| Compound | Symmetry | Case | Method | Remark | Closest lithium–oxygen distance, charge state 0 [Å] |
|---|---|---|---|---|---|
| wurtzite BeO | P6_3mc, hexagonal | interstitial lithium atom (Li_{i}) | r2SCAN meta-GGA | this charge state isn't settled | 1.79 |